Crystal; Symmetry; Method; Remark; Result
B1 F5 Sn1; Cc; r2SCAN+rVV10; -; "elastic modulus c44 6.9 GPa; elastic modulus c55 13.2 GPa; elastic modulus c66 15.3 GPa; elastic modulus c15 -7.8 GPa; elastic modulus c25 1.6 GPa; elastic modulus c35 -4.1 GPa"
Ca5 Ge1 Se6; C2/m; r2SCAN+rVV10; -; elastic modulus c46 13.1 GPa
magnesium manganese(III) oxide; Cm; r2SCAN+U; -; "elastic modulus c11 264 GPa; elastic modulus c12 126 GPa; elastic modulus c13 94.4 GPa; elastic modulus c22 257 GPa; elastic modulus c23 114 GPa; elastic modulus c33 283 GPa"
lithium nickelate; C2/m; r2SCAN+U; -; "elastic modulus c11 271 GPa; elastic modulus c12 81.1 GPa; elastic modulus c13 55.6 GPa; elastic modulus c22 370 GPa; elastic modulus c23 64.7 GPa; elastic modulus c33 219 GPa"
As2 Mg1 Se4; C2/m; r2SCAN; -; "elastic modulus c44 30.3 GPa; elastic modulus c55 22.6 GPa; elastic modulus c66 16.3 GPa; elastic modulus c15 6.0 GPa; elastic modulus c25 3.1 GPa; elastic modulus c35 -2.4 GPa"
Sr5Ga5Sn; P-6m2; r2SCAN; -; "elastic modulus c11 68.1 GPa; elastic modulus c12 25.6 GPa; elastic modulus c13 22.8 GPa; elastic modulus c33 77.6 GPa; elastic modulus c44 25.0 GPa"
Fe1 N2 Se2; C2/m; r2SCAN+rVV10; -; elastic modulus c46 2.2 GPa
Ga1 Rh1 Ti6; Amm2; r2SCAN; -; "elastic modulus c11 189 GPa; elastic modulus c12 126 GPa; elastic modulus c13 94.9 GPa; elastic modulus c22 172 GPa; elastic modulus c23 94.5 GPa; elastic modulus c33 178 GPa"
Ag2 Sr1 Zn1; Pnma; r2SCAN; elastically unstable; "elastic modulus c44 -3.2 GPa; elastic modulus c55 17.4 GPa; elastic modulus c66 20.0 GPa"
C₁₄H₁₈N₁₂O₈Zn; P1̄; r2SCAN+rVV10; -; "elastic modulus c24 0.1 GPa; elastic modulus c25 -5.0 GPa; elastic modulus c26 -15.0 GPa; elastic modulus c34 -1.6 GPa; elastic modulus c35 1.6 GPa; elastic modulus c36 0.1 GPa"
Co2PS3; P21; r2SCAN; -; "elastic modulus c11 333 GPa; elastic modulus c12 49.0 GPa; elastic modulus c13 47.1 GPa; elastic modulus c22 266 GPa; elastic modulus c23 88.3 GPa; elastic modulus c33 247 GPa"
Sr3OTe2; C2/c; r2SCAN+rVV10; -; elastic modulus c46 0.5 GPa
Ni2SbO3; P-1; r2SCAN+U; -; "elastic modulus c45 -3.3 GPa; elastic modulus c46 -10.5 GPa; elastic modulus c56 -8.0 GPa"
Re3 Si5 Tb2; P4/mnc; r2SCAN; -; "elastic modulus c11 333 GPa; elastic modulus c12 124 GPa; elastic modulus c13 109 GPa; elastic modulus c33 243 GPa; elastic modulus c44 89.9 GPa; elastic modulus c66 119 GPa"
C10H8O3; P-1; r2SCAN+rVV10; -; "elastic modulus c45 -0.4 GPa; elastic modulus c46 -1.1 GPa; elastic modulus c56 3.1 GPa"
Ge1 Mg1 Ni1 O4; Imma; r2SCAN+U; -; "elastic modulus c44 121 GPa; elastic modulus c55 108 GPa; elastic modulus c66 44.5 GPa"